Bi₂O₂Se (space group I4/mmm) by RPA on RPBE's orbitals, for r²SCAN's lowest face => surface energy γ (RPA) 0.50 J/m^2
HfZr₂Ge₂ (space group P4/mbm) by DFT-r2SCAN => mean atomic volume 19.3 Å^3/atom
Lu(SeO₃)Cl (space group Pnma) by DFT-HSE06 => calculated band gap 6.14 eV
CoNiAs2 (space group P-3m1) by DFT-r2SCAN => formation energy from the elements -0.23 eV atom⁻¹
Hf₅ZrN₅ (space group C2/m), Mn at an interstitial site (Mnᵢ) by DFT-r2SCAN => binding energy of a single interstitial Mn atom -4.47 eV, relaxation volume of one Mn interstitial 13.1 Å3, change in total magnetization of the cell upon insertion of one Mn atom 0.00 μB
Ag₃CuS₂ (space group I4₁/a) by DFT-r2SCAN => G-modulus 10 GPa, E-modulus 28 GPa
Ag4Hg3Sn2Se9 (space group P1), (10-1) surface by r²SCAN+rVV10 => electron affinity E_ea calculated with a semilocal XC functional 4.89 eV, ionization potential (semilocal DFT) 5.28 eV
Cu₂TiS₄ (space group Imma) by DFT-r2SCAN => formation energy from the elements -0.76 eV atom⁻¹